## Ga2AlAs3 (P3m1), (01-14) facet
r2SCAN results
surface energy per unit area: 0.77 J/m²

## (NF4)(BF4) (P-43m)
r2SCAN+rVV10 results
net magnetization: 0.00 μ_B/atom

## ordered Pd2OBr0.5Cl1.5 (Imm2)
r2SCAN results
heat of formation: -0.57 eV atom⁻¹

## Na2Li2SrBi2 (R-3m)
HSE06+D3 results
theoretical minimum direct band gap: 1.12 eV
calculated density: 5.26 g/cm^3
energy relative to competing phases: 36 meV per atom

## Y3Cu3O8 (P21), (10-1) surface
r2SCAN results
surface energy per unit area: 1.01 J/m²

## MgVO2 (P4/mmm), temperature: 300
Boltzmann equation in r2SCAN+U results
remark: without scattering by spins
average lattice thermal conductivity at 300 K from the Boltzmann transport equation with r2SCAN+U: 34.48 W/m·K
r2SCAN+U phonon thermal conductivity at 300 K in the direction of poorest heat conduction: 21.43 W/m·K
r2SCAN+U anisotropy ratio (max/min) of the lattice thermal conductivity at 300 K: 1.9

## GaVO4 (C2/m)
r2SCAN+U results
optical permittivity ε_opt: 5.08
frequency of the lowest-lying optic mode at the zone centre: 98 cm⁻¹
highest zone-centre vibrational frequency including the LO shift: 1058 cm⁻¹
ω_min of the polar optical modes: 130 cm⁻¹
zero-frequency birefringence: 4.47

## Fe3CoNi4 (I4/mmm)
r2SCAN results
average volume per atom: 11.0 Å³/atom

## K2MgNb4O8 (R-3m)
HSE06 results
theoretical minimum direct band gap: 2.39 eV
calculated density: 5.46 g/cm^3
energy relative to competing phases: 82 meV per atom

## KVO3 (Pbcm), (120) surface
r2SCAN+U results
surface energy per unit area: 0.27 J/m²

## LuGa3 (P63/mmc)
phonons alone in r2SCAN, at 300 K results
electron MFP at 300 K from r²SCAN: 10.4 nm

## W2MoO7F2 (C2/m)
PBEsol results
net magnetization: 0.00 μ_B/atom

## NaZnAlS3 (Cc)
r2SCAN results
piezoelectric d coefficient for hydrostatic loading: 1.6 pC/N
largest shear piezoelectric strain constant: 13.7 pC/N
k²_max (thickness-shear mode): 6.6 %
clamped-film sensing figure of merit: 6.5 GV/m

## Pb2BiIn3S8 (C2/m), (001) surface, another cut
r2SCAN results
remark: may be polar
surface energy per unit area: 0.55 J/m²

## AlHfTe3 (R-3)
HSE06+D3 results
remark: with a line 81% as strong at 127 cm⁻¹
HSE06 frequency of the most intense IR mode: 310 cm⁻¹

## Sc7SiS5 (Cmcm)
r2SCAN, for the best-conducting or the mean polarisation results
remark: above a zero of ε1 at 2.53 eV that is too damped to count
ħω_p of the lowest plasmon (most conductive polarisation or polarisation average): 18.75 eV

## ScTe4 (P4/mcc), (211) facet
r2SCAN+rVV10 results
surface energy per unit area: 0.37 J/m²

## alpha-GeSe (Pnma)
r2SCAN+rVV10 results
net magnetization: 0.00 μ_B/atom

## W4N8H7 (R3m)
rev-vdW-DF2 results
theoretical band-gap energy: 0.00 eV

## CaMgPtO4 (Pnma)
r2SCAN results
theoretical minimum direct band gap: 2.08 eV

## half-Heusler HfPtSn
r2SCAN results
shear modulus: 74 GPa
Young's modulus of elasticity: 190 GPa

## Rb2TeSeS (Cc)
r2SCAN results
r2SCAN electronic dielectric constant: 5.81

## ZnSc8Hf6N15 (C2/m)
r2SCAN results
width of the transparency window above the lowest plasmon: 0.67 eV
CIE 1976 a,b chroma: 59
L*: 44
color coordinate a*: 59
CIE 1976 colour parameter b*: -6
smallest principal value of ħω_p: 3.68 eV

## Tb4Ga2O9 (P21/c)
Boltzmann equation in r2SCAN results
wave-like tunneling fraction of the lattice thermal conductivity at 300 K calculated with r2SCAN: 20 %
ratio of maximum to minimum directional lattice thermal conductivity at 300 K from the Boltzmann transport equation with the r2SCAN functional: 1.25
κ_lat along the lowest-conductivity axis (T = 300 K, BTE, r²SCAN): 2.31 W/m·K
mean fractional phonon linewidth ⟨Γ/ω⟩ at T = 300 K from r²SCAN: 3.3 %
directionally averaged lattice thermal conductivity κ_L at 300 K from the r2SCAN phonon BTE: 2.58 W/m·K

## ThRuAsO (P4/nmm)
PBEsol results
logarithmically averaged phonon energy ħω_log: 15.1 meV
London magnetic penetration depth of the defect-free crystal: 117 nm
ξ_clean: 16 nm
spread of SC gap Δ(k) over the FS: 22 %
electron–phonon coupling constant times mean square phonon energy: 432 meV²

## Sc3Zr2N4 (R-3m), (10-14) facet
r2SCAN results
workfunction: 2.64 eV

## Mg2Ga2Sb2TeSe (Pm)
r2SCAN+rVV10 results
heat of formation: -0.64 eV atom⁻¹

## HfSF (P213)
r2SCAN results
heat of formation: -2.31 eV atom⁻¹

## BaCa2Cd4Zn2P6 (C2/m)
r2SCAN results
calculated density: 4.84 g/cm^3
energy relative to competing phases: 44 meV per atom
cohesive energy (E_coh): 2.99 eV atom⁻¹

## Ba3Sr3Ag4Te14 (P63/m)
HSE06 results
theoretical band-gap energy: 1.19 eV

## FeTaO4 (P21/c)
r2SCAN+U, with HSE06's ε∞ results
highest zone-centre vibrational frequency including the LO shift: 872 cm⁻¹

## BiGaSb2O8 (C2/c), temperature: 300
Boltzmann equation in the hybrid HSE06 results
average κ_L at 300 K (HSE06, BTE): 6.10 W/m·K
phonon thermal conductivity κ_ph at 300 K in the direction of poorest heat conduction, calculated with HSE06: 4.50 W/m·K
lattice thermal conductivity anisotropy κ_max/κ_min at 300 K (HSE06): 1.8
mean relative phonon linewidth at 300 K (HSE06): 1.3 %
coherence (tunnelling) conductivity normalised to total κ_L at 300 K (HSE06 + BTE): 6.65 %